Calculated properties

r2SCAN+rVV10 gives Sc5As4Se (I4/m) a net magnetization of 0.00 μB/atom.

r2SCAN+U gives ZnFeO(PO4) (Cc) a net magnetization of 0.00 μB/atom.

DFT-r2SCAN predicts that Sc3Zr2N5 (C2/m) has a net magnetization of 0.00 μB/atom.

DFT-r2SCAN gives ScHf5C6 (P4/mmm) a net magnetization of 0.00 μB/atom.

DFT-r2SCAN predicts that Cu3O (P42/nnm) has a net magnetization of 0.00 μB/atom.

optB86b-vdW predicts that GeS2 (P42/nmc) has a net magnetization of 0.00 μB/atom.

DFT-r2SCAN gives Zr6CoSn2 (P-62m) a net magnetization of 0.00 μB/atom.

DFT-r2SCAN gives RbPt2Cd3 (Cmcm) a net magnetization of 0.00 μB/atom.

r2SCANh gives Zn3P4S (Pna21) a net magnetization of 0.00 μB/atom.

r2SCAN+U predicts that Sr2V3O9 (Cc) has a net magnetization of 0.00 μB/atom.

r2SCAN+U predicts that α-Li3CrF6 (remark: the magnetic order is undecided) has a net magnetization of 0.00 μB/atom.

r2SCAN+rVV10 gives RhPS (R3) a net magnetization of 0.00 μB/atom.

r2SCAN+rVV10 predicts that Zn2SbAs (P212121) has a net magnetization of 0.00 μB/atom.

r2SCAN+rVV10 gives Sc3As2Te (P-3m1) a net magnetization of 0.00 μB/atom.

r2SCAN+rVV10 predicts that CsRbGeCl6 (F-43m) has a net magnetization of 0.00 μB/atom.

r2SCAN+U predicts that BeFeSiO4 (R-3) has a net magnetization of 0.00 μB/atom.